Simulation summary

Compound, Space group, Case, Theory, Remark, Result
Li2SnGeS4, Cm, "Ga replacing Sn, 1 in 4", SevenNet-l3i5 (machine-learned potential), -, substitution energy 0.4 eV
MgEr2(001) surface, I4/mmm, 6.6 Å film, PBEsol, -, work function 2.9 eV
Ni2AgSn, -, "(100) film, about 9 Å thick ({0001} on the underlying hexagonal axes), with Ge for the outermost Sn", HSE06, -, calculated band gap 0.0 eV
ordered Hf0.75Zr0.25N, P63/mmc, "Bi replacing Hf (site 1 of 2), 16.7% Bi", PBEsol, -, density of states within about 0.4 eV of the Fermi level 0.215 states/eV per atom
CuHg2InS4, Pmn21, "Zn replacing Cu, 1 in 4", HSE06, -, calculated widest gap near the Fermi level 0.679 eV; calculated gap between filled and empty levels 0.000 eV
zirconium(IV) fluoride, Ccce, "sheet, 2 layers", EV93, -, ionization energy 9.3 eV
CsBr2, C2/m, -, PET-OMAD-S (machine-learned potential), -, energy of formation -1.4 eV/atom
CaSn2O3, Pnma, "sheet, 2 layers", HSE06+D3, -, mean distance to the nearest neighbour 2.115 Å; height between the outermost atoms 11.11 Å; mean spacing of the layers 7.041 Å
CrSeI, P21/m, "Sb replacing Se, 1 in 8", rVV10, -, net spin moment of the cell 23 μB; largest spin moment on one atom 2.973 μB
cesium strontium bromide(11-20) surface, R3c, 8.4 Å film, SCAN+rVV10, -, ionization energy 6.8 eV
Mn6Co5Ni(001) surface, Immm, 6.0 Å film, PBEsol, -, calculated band gap 0.0 eV
TlCrF6, R-3, -, PBEsol, doubtful, calculated widest gap near the Fermi level 0.717 eV
D03 Fe3Ga, Fm-3m, "Si replacing Fe (next to 8 Fe), 8.33% Si", PBEsol, -, density of states within about 0.4 eV of the Fermi level 1.086 states/eV per atom; spin polarisation near the Fermi level -16.16 %; net spin moment of the cell 18.27 μB; largest spin moment on one atom 2.507 μB
InAlPSb, Cc, -, PBEsol, without LO-TO splitting, top optical phonon 421 cm-1
Fe5Co3PdNi(110) surface, P4mm, 7.6 Å film, PBEsol, doubtful, net moment 2.0 μB/atom
LaYBiTe, R3m, "P substituting for Te, 1 in 7", r2SCAN, -, substitution energy -0.2 eV